DFT results

According to DFT (LDA), Cd2Zn3HgS5Te in P1 has a directionally averaged hole effective mass (harmonic mean) of 0.255 m_e.
At the DFT (r2SCAN) level, Mg₂PbS₃ in P3̄m1, #164 shows a directionally averaged hole effective mass (harmonic mean) of 0.426 m_e.
At the r²SCAN+SOC level, K2Mg2AsSb in P4mm (remark: doubtful) shows a directionally averaged hole effective mass (harmonic mean) of 0.559 m_e.
At the DFT (PBEsol) level, ZrMoO₅ in C2/c, #15 (remark: doubtful) shows a directionally averaged hole effective mass (harmonic mean) of 0.618 m_e.
According to DFT (r2SCAN), SrMg₅Te₅Se in Cm, #8 has a directionally averaged hole effective mass (harmonic mean) of 0.382 m_e and a ΔH_mix relative to SrMg₅Te₆ (C2/m) and SrMg₅Se₆ (C2/m) of 14.49 meV/atom.
According to r²SCAN+rVV10, PdPtSe₂O₆ in P1̄, #2 has a directionally averaged hole effective mass (harmonic mean) of 2.608 m_e, a Hill shear modulus of 13.54 GPa, a VRH-averaged elastic modulus E of 35.10 GPa and a Poisson's ratio (Voigt–Reuss–Hill average) of 0.296.
At the DFT (LDA) level, As4O2Se3S in Cm (remark: doubtful) shows a directionally averaged hole effective mass (harmonic mean) of 0.667 m_e.
According to DFT (r2SCAN), MgLaCuAs₂ in P3m1, #156 has a directionally averaged hole effective mass (harmonic mean) of 0.342 m_e.
According to DFT (PBEsol), Y₂SiGeO₇ in P4₃, #78 (remark: doubtful) has a directionally averaged hole effective mass (harmonic mean) of 6.242 m_e.
At the DFT (PBEsol) level, Mg5Se2S2Te in Cm shows a directionally averaged hole effective mass (harmonic mean) of 0.746 m_e and a ΔH_mix relative to Mg₅Se₄Te (I4/m) and Mg₅S₄Te (I4/m) of 4.878 meV/atom.
According to DFT (PBEsol), YAgOSe in R3̄m, #166 has a directionally averaged hole effective mass (harmonic mean) of 0.914 m_e, a Hill shear modulus of 41.50 GPa, a VRH-averaged elastic modulus E of 109.4 GPa, a C11 of 142.1 GPa and a C12 of 78.19 GPa.
At the DFT (LDA) level, a sheet of CoCl3 in R-3 (2 layers) shows a directionally averaged hole effective mass (harmonic mean) of 2.708 m_e.
At the DFT (PBEsol) level, Rb2Na3Br5 in C2/m shows a directionally averaged hole effective mass (harmonic mean) of 1.245 m_e, a Hill shear modulus of 8.50 GPa, a VRH-averaged elastic modulus E of 21.82 GPa, a Poisson's ratio (Voigt–Reuss–Hill average) of 0.283 and a v_L (polycrystal) of 2.905 km/s.
At the SCAN+rVV10 level, CaTlTeI in R3m shows a directionally averaged hole effective mass (harmonic mean) of 0.495 m_e.
According to TM, OsGe in P213 has a directionally averaged hole effective mass (harmonic mean) of 1.410 m_e and a median photon energy hν for optical transitions of 2.269 eV.
According to rev-vdW-DF2, ordered Ga₀.₅Al₀.₅Sb in Pmn2₁, #31 has a directionally averaged hole effective mass (harmonic mean) of 0.108 m_e.